NbGaSi (Cmcm), spin-orbit: if heavy by r2SCAN => 300 K resistivity of 8-nm-wide square nanowires from r2SCAN, corrected for spin-orbit interaction where applicable 27.8 uOhm cm
Ni3InGaGe (P-6m2), spin-orbit: if heavy by r2SCAN => 300 K resistivity of 8-nm-wide square nanowires from r2SCAN, corrected for spin-orbit interaction where applicable 9.8 uOhm cm
AlB2-type BaGa$_{2}$, spin-orbit: if heavy by r2SCAN => 300 K resistivity of 8-nm-wide square nanowires from r2SCAN, corrected for spin-orbit interaction where applicable 81.6 uOhm cm
tetragonal CuBe$_{7}$Al (I4$_{1}$md), spin-orbit: if heavy by r2SCAN => 300 K resistivity of 8-nm-wide square nanowires from r2SCAN, corrected for spin-orbit interaction where applicable 29.9 uOhm cm
hexagonal YZrB$_{4}$ (P6/mmm), spin-orbit: if heavy by r2SCAN => 300 K resistivity of 8-nm-wide square nanowires from r2SCAN, corrected for spin-orbit interaction where applicable 20.9 uOhm cm
Zr$_{2}$InC MAX phase, spin-orbit: if heavy by r2SCAN => 300 K resistivity of 8-nm-wide square nanowires from r2SCAN, corrected for spin-orbit interaction where applicable 21.4 uOhm cm
Ti$_{2}$SiC MAX phase, spin-orbit: if heavy by r2SCAN => 300 K resistivity of 8-nm-wide square nanowires from r2SCAN, corrected for spin-orbit interaction where applicable 26.3 uOhm cm
trigonal CoPd$_{2}$Be$_{15}$ (P3m1), spin-orbit: if heavy by r2SCAN => 300 K resistivity of 8-nm-wide square nanowires from r2SCAN, corrected for spin-orbit interaction where applicable 40.5 uOhm cm
orthorhombic MgTi$_{3}$N$_{4}$ (Cmmm), spin-orbit: if heavy by r2SCAN => 300 K resistivity of 8-nm-wide square nanowires from r2SCAN, corrected for spin-orbit interaction where applicable 36.9 uOhm cm
hexagonal Ti$_{3}$AlC$_{2}$ (P6$_{3}$/mmc), spin-orbit: if heavy by r2SCAN => 300 K resistivity of 8-nm-wide square nanowires from r2SCAN, corrected for spin-orbit interaction where applicable 23.9 uOhm cm
tetragonal Cu$_{3}$BeS$_{4}$ (I$\bar{4}$2m), spin-orbit: if heavy by r2SCAN => 300 K resistivity of 8-nm-wide square nanowires from r2SCAN, corrected for spin-orbit interaction where applicable 48.3 uOhm cm
tetragonal Sc$_{4}$TiN$_{4}$ (I4/m) by r2SCAN => 300 K resistivity of 8-nm-wide square nanowires from r2SCAN, corrected for spin-orbit interaction where applicable 50.3 uOhm cm, τ$_{Drude}$ (300 K, r2SCAN, SOC-corrected where applicable) 16.4 fs, Ziman resistivity ρ$_{e}$-ph at T = 77 K (r²SCAN plus SOC correction, if any) 1.21 uOhm cm, ω$_{p}$ (r2SCAN + SOC correction, if any) 3.12 eV, phonon-limited (1/ρ)(dρ/dT) at room temperature 0.494 % per K, r2SCAN electrical resistivity anisotropy ratio (max/min, including any SOC correction) 1.76
rhombohedral ScTi$_{2}$B$_{4}$C (R$\bar{3}$m), spin-orbit: if heavy by r2SCAN => 300 K resistivity of 8-nm-wide square nanowires from r2SCAN, corrected for spin-orbit interaction where applicable 25.5 uOhm cm
orthorhombic CuZn$_{2}$ (Cmcm), spin-orbit: if heavy by r2SCAN => 300 K resistivity of 8-nm-wide square nanowires from r2SCAN, corrected for spin-orbit interaction where applicable 12.4 uOhm cm
D023 MgAg$_{3}$, spin-orbit: if heavy by r2SCAN => 300 K resistivity of 8-nm-wide square nanowires from r2SCAN, corrected for spin-orbit interaction where applicable 14.1 uOhm cm
orthorhombic Cu$_{6}$Zn$_{2}$Al (Cmmm) by r2SCAN => 300 K resistivity of 8-nm-wide square nanowires from r2SCAN, corrected for spin-orbit interaction where applicable 12.5 uOhm cm, τ$_{Drude}$ (300 K, r2SCAN, SOC-corrected where applicable) 15.5 fs, Ziman resistivity ρ$_{e}$-ph at T = 77 K (r²SCAN plus SOC correction, if any) 0.70 uOhm cm, ω$_{p}$ (r2SCAN + SOC correction, if any) 8.61 eV, phonon-limited TCR at room temperature (r2SCAN, including any SOC correction) 0.360 % per K, r2SCAN electrical resistivity anisotropy ratio (max/min, including any SOC correction) 1.07
hexagonal ScZrN (P$\bar{6}$m2) by r2SCAN => 300 K resistivity of 8-nm-wide square nanowires from r2SCAN, corrected for spin-orbit interaction where applicable 64.1 uOhm cm, τ$_{Drude}$ (300 K, r2SCAN, SOC-corrected where applicable) 21.7 fs, Ziman resistivity ρ$_{e}$-ph at T = 77 K (r²SCAN plus SOC correction, if any) 7.91 uOhm cm, ω$_{p}$ (r2SCAN + SOC correction, if any) 2.16 eV, phonon-limited (1/ρ)(dρ/dT) at room temperature 0.378 % per K, r2SCAN electrical resistivity anisotropy ratio (max/min, including any SOC correction) 3.79
tetragonal Cu$_{6}$BeSe$_{2}$ (P$\bar{4}$m2), spin-orbit: if heavy by r2SCAN => 300 K resistivity of 8-nm-wide square nanowires from r2SCAN, corrected for spin-orbit interaction where applicable 49.6 uOhm cm
Cr5B3 (I4/mcm) by r2SCAN => 300 K resistivity of 8-nm-wide square nanowires from r2SCAN, corrected for spin-orbit interaction where applicable 29.8 uOhm cm, τ$_{Drude}$ (300 K, r2SCAN, SOC-corrected where applicable) 8.8 fs, Ziman resistivity ρ$_{e}$-ph at T = 77 K (r²SCAN plus SOC correction, if any) 1.56 uOhm cm, ω$_{p}$ (r2SCAN + SOC correction, if any) 4.57 eV, phonon-limited TCR at room temperature (r2SCAN, including any SOC correction) 0.435 % per K, resistivity anisotropy ρ$_{max}$/ρ$_{min}$ 1.25
hexagonal Ti$_{2}$SiN (P6$_{3}$/mmc), spin-orbit: if heavy by r2SCAN => 300 K resistivity of 8-nm-wide square nanowires from r2SCAN, corrected for spin-orbit interaction where applicable 17.5 uOhm cm
tetragonal Nb$_{3}$Ge$_{2}$ (P4/mbm) by r2SCAN => 300 K resistivity of 8-nm-wide square nanowires from r2SCAN, corrected for spin-orbit interaction where applicable 65.4 uOhm cm, τ$_{Drude}$ (300 K, r2SCAN, SOC-corrected where applicable) 5.5 fs, Ziman resistivity ρ$_{e}$-ph at T = 77 K (r²SCAN plus SOC correction, if any) 10.24 uOhm cm, ω$_{p}$ (r2SCAN + SOC correction, if any) 3.70 eV, phonon-limited TCR at room temperature (r2SCAN, including any SOC correction) 0.361 % per K, resistivity anisotropy ρ$_{max}$/ρ$_{min}$ 2.53
trigonal Sc$_{3}$NbBe$_{4}$Si$_{4}$ (P$\bar{3}$m1), spin-orbit: if heavy by r2SCAN => 300 K resistivity of 8-nm-wide square nanowires from r2SCAN, corrected for spin-orbit interaction where applicable 42.2 uOhm cm
cubic Ca$_{8}$Pd$_{7}$Ag (Pm$\bar{3}$m), spin-orbit: if heavy by r2SCAN => 300 K resistivity of 8-nm-wide square nanowires from r2SCAN, corrected for spin-orbit interaction where applicable 25.9 uOhm cm
tetragonal TiZn$_{3}$Si (P4/nmm), spin-orbit: if heavy by r2SCAN => 300 K resistivity of 8-nm-wide square nanowires from r2SCAN, corrected for spin-orbit interaction where applicable 41.3 uOhm cm